DFT results

The (010) facet of titanium monosilicide (TiSi) in Cmmm (film 10.5 angstroms in thickness) was studied in LDA, where its density of states N(E) averaged over approximately EF ± 0.2 eV equals 0.747 states/eV per atom.